{"formula": "orthorhombic C4HfWZr2", "sg": "Pmmm", "xc": "PBEsol", "N(E) within ~0.2 eV of E_F [states/eV per atom]": 0.324, "VRH shear modulus G [GPa]": 200.5, "Hill-averaged Young's modulus [GPa]": 484.2, "ν_VRH": 0.208, "longitudinal sound velocity v_l (polycrystalline) [km s⁻¹]": 7.224, "polycrystalline transverse sound velocity [km s⁻¹]": 4.389}
{"formula": "monoclinic AsS3Zn", "sg": "C2/m", "case": "(001)-plane biaxial strain: +0.5%", "xc": "PET-MAD-S 1.6+D3(BJ) (machine-learned potential)", "lowest zone-center optical phonon frequency (negative if imaginary) [1/cm]": 52.34}